Simulation summary

The (111) facet of fcc Ru (6.5 Å thick film) was studied in PBEsol, where its γ_surf equals 2.64 J/m^2.